DFT results

With DFT-PBEsol, we obtain for AgF6GaSn (P3) (+3% biaxial strain in the (0001) plane, other dimensions held) an energy difference ΔE with respect to the unstrained lattice of 6.932 meV per atom and an average in-plane normal stress (+ tensile, − compressive) of 2.483 GPa.